HSE gives the (001) surface of cubic potassium astatide (Fm-3m, #225) (14.4 Å film) an E<sub>vac</sub> − E<sub>VBM</sub> of 6.07 eV.
HSE gives the neutral Ga vacancy (V<sub>Ga</sub>) in orthorhombic SrGa<sub>2</sub>B<sub>2</sub>O<sub>7</sub> (Cmcm, #63) (48-atom cell, from the pure elements) a formation enthalpy of 10.41 eV.